Crystal & Space group & Case & Functional & Calculated E$_{gap}$ [eV] & expt. \\
\hline
Co1 Ta3 & Cmcm & at the lattice parameters of Ta$_{3}$Rh & HSE & 0.00 & - \\
ZrGeO4 & I41/amd & on the lattice of UGeO4 & HSE & 5.31 & - \\
O6 S1 W1 & Cmmm & - & PBE0@PBE & 3.52 & - \\
Re3 S5 Ta1 Te3 & Pm & - & LDA & 0.00 & - \\
As1 C2 Sb1 Sc4 & P$\bar{6}$m2 & (11$\bar{2}$0)-plane biaxial strain: +1% & TPSS & 0.00 & - \\
β-KrF2 & P42/mnm & at 3 GPa & DD-r²SCANH & 7.31 & - \\
N1 O2 Sr1 Ta1 & Ima2 & (001)-plane biaxial strain: -4.5% & evGW0@r²SCAN & 1.89 & unstrained N1 O2 Sr1 Ta1 (perovskite, I4/mcm): optical gap 2.1 eV (powder, 298 K, diffuse reflectance onset) \\
C$_{12}$H$_{12}$Te$_{4}$ & C2/m & external pressure of 4.5 GPa & HISS+SOC & 0.68 & - \\
ordered Rb$_{2}$Te$_{0.5}$S$_{0.5}$Se$_{2}$ & Cm & (100)-plane biaxial strain: +2.4%, cell clamped out of plane & DD-RSH-CAM & 2.39 & - \\
Ge3 In1 Ir4 Mg2 & P$\bar{4}$m2 & - & r²SCAN & 0.00 & - \\
As1 C1 I1 & Pmmn & - & TASK & 3.42 & - \\
V6ON5 & I4/mmm & - & optB86b-vdW & 0.00 & - \\
Mg1 S1 & F$\bar{4}$3m & - & GW (G₀W₀@PBE) & 5.09 & - \\
C1 Cu3 S4 & I$\bar{4}$2m & uniaxially strained by +1% along [001] & HISS & 0.00 & - \\
ordered Hf$_{0.5}$Ti$_{0.5}$GeO$_{4}$ & C2/m & - & HSE & 3.14 & - \\
Nb1 Se2 Te2 Zr1 & P3m1 & - & rev-vdW-DF2 & 0.00 & - \\